Calculated properties

We ran DFT (r2SCAN) on CsCrO3(OH) (P21/c) and found that its valence-band separation E_v1 − E_v2 is 0.00 eV.
When Tl2BeGeTe4 (I-42m) is calculated with r2SCAN+rVV10, the valence-band separation E_v1 − E_v2 is 0.32 eV.
We ran DFT (r2SCAN) on Rb3NaHg2H8 (P-3m1) and found that its valence-band separation E_v1 − E_v2 is 0.02 eV.
We ran r2SCAN+rVV10 on RbLiLa2S4 (Cmcm) and found that its valence-band separation E_v1 − E_v2 is 0.00 eV.
When Mg(IO3)2·4H2O (P21/c) is calculated with r2SCAN+rVV10, the valence-band separation E_v1 − E_v2 is 0.00 eV.
We ran DFT (r2SCAN) on Ba2DyBiO6 (Fm-3m) and found that its valence-band separation E_v1 − E_v2 is 0.00 eV.
We ran DFT (r2SCAN) on Ca(N3)2 (calcium azide) (Fddd) and found that its valence-band separation E_v1 − E_v2 is 0.00 eV.
We ran r2SCAN+rVV10 on Cs2SrPbCl6 (Fm-3m) and found that its valence-band separation E_v1 − E_v2 is 1.01 eV.
When Rb2XeF8 (Imm2) is calculated with DFT (r2SCAN), the valence-band separation E_v1 − E_v2 is 0.51 eV.
When TmP5O14 (C2/c) is calculated with DFT (r2SCAN), the valence-band separation E_v1 − E_v2 is 0.00 eV.
We ran DFT (r2SCAN) on LaAlO3 (lanthanum aluminate) (C2/c) and found that its valence-band separation E_v1 − E_v2 is 0.03 eV.
When K2Cu2HfS4 (C2/m) is calculated with DFT (r2SCAN), the valence-band separation E_v1 − E_v2 is 0.37 eV.
We ran DFT (r2SCAN) on cuspidine-type Pr4Ga2O9 and found that its valence-band separation E_v1 − E_v2 is 0.00 eV.
When Mg2CdSeS2 (Cmc21) is calculated with r2SCAN+rVV10, the valence-band separation E_v1 − E_v2 is 0.00 eV.
When K3InC12O12F18 (P-3) is calculated with DFT (r2SCAN), the valence-band separation E_v1 − E_v2 is 0.00 eV.
When β-bismuth trifluoride is calculated with DFT (r2SCAN), the valence-band separation E_v1 − E_v2 is 0.00 eV.
We ran DFT (r2SCAN) on RbTaWO6 (Imma) and found that its valence-band separation E_v1 − E_v2 is 0.00 eV.
We ran DFT (r2SCAN) on In3Sb5O12 (I-43m) and found that its valence-band separation E_v1 − E_v2 is 0.00 eV.
We ran r2SCAN+rVV10 on In2SnI2Br2 (C2/m) and found that its valence-band separation E_v1 − E_v2 is 0.90 eV.
When YCo(CN)6 (yttrium hexacyanocobaltate) (P63/mmc) is calculated with DFT (r2SCAN), the valence-band separation E_v1 − E_v2 is 0.00 eV.
We ran DFT (r2SCAN) on CaIn2S4 (calcium indium sulfide) (Imma) and found that its valence-band separation E_v1 − E_v2 is 0.21 eV.
We ran DFT (r2SCAN) on LiSrGaP2 (C2/m) and found that its valence-band separation E_v1 − E_v2 is 0.01 eV.
We ran DFT (r2SCAN) on LiTl2ScF6 (Fm-3m) and found that its valence-band separation E_v1 − E_v2 is 0.00 eV.
We ran DFT (r2SCAN) on AuInO2 (P63/mmc) and found that its valence-band separation E_v1 − E_v2 is 0.00 eV.